## amorphous InGaZnO4 of low density (5.24 g/cm³), In atom (neighbours O at 2.04, 2.11, 2.13, 2.27 and 2.35 Å; nearest metal Zn at 2.83 Å; 4.79 Å from the defect) at an O vacancy (charge +1; the missing O was bonded to 2 Ga and 2 Zn; nearest metals Ga at 1.7 Å, Zn at 2.1 Å, Zn at 2.3 Å, Ga at 2.6 Å and Zn at 3.5 Å)
r2SCAN results
remark: a learned potential made the glass; the structure isn't a minimum in HSE06; this form is never the stable one in HSE06
integrated s spin density within the atom's PAW sphere: 0.003 electrons
p-orbital spin population in the atom's PAW sphere: 0.001 electrons
atomic d spin population ρd within the PAW radius: 0.000 electrons